Simulation summary

Calculations on tetragonal Nb2S (P4/nmm) (uniaxial [110] strain of +1%) with GFN1-xTB (tight binding) (remark: doubtful: it relaxed to a cell whose proportions differ from the given one's by over 8%; without LO-TO splitting) yield a top zone-centre optical mode of 244 cm-1. Calculations on BeSe (P42/mnm) (+1% uniaxial strain along [001]) with SCAN yield a calculated electronic band gap of 3.31 eV. As measured, unstrained BeSe (F-43m) has a band gap of 4.2 eV. Calculations on tetragonal InGaBi2 (P-4m2) (with the lattice vectors of InGaSb2) with DFT-HSE06 yield an average DOS within approximately ±0.2 eV of the Fermi level of 0.018 states/eV per atom. Calculations on orthorhombic CuNiO2 (Pmmm) with DFT-PBEsol yield a net spin moment of 0.00 μ_B/atom. With DFT (LDA), we obtain for triclinic Pb2GeO4 (P1) an atomic volume of 15.4 A^3/atom. Calculations on ZnSe (R3m) with DFT-r2SCAN yield a lowest zone-centre optic mode frequency (negative when imaginary) of 33.34 cm-1. Calculations on trigonal CoNiSn2 (P-3m1) with DFT-HSE06 yield a lowest zone-centre optic mode frequency (negative when imaginary) of 141.4 cm-1. With SOGGA, we obtain for Cu3Sc3SeS5 (P31m) (remark: doubtful: it relaxed to a cell whose proportions differ from the given one's by over 8%) a calculated smallest direct gap of 0.589 eV.